* Cu5S2Se2Te [R3m]: PET-OMat-S (machine-learned potential) formation energy -0.14 eV/atom
* Pb2HgGa2O6 [No. 166]: DFT-PBE (remark: doubtful: it includes the strain energy of another functional's geometry) formation energy -0.93 eV/atom